Simulation summary

gas-phase dissociative ionization e⁻ + IrCp(C2Me2) → Ir(C2Me2) + Cp⁺ + 2 e⁻, C2Me2: 2-butyne | r²SCAN-D4//ωB97X-D3(BJ) (remark: not checked against measurements) | thermochemical reaction threshold ΔE(0 K) 12.91 eV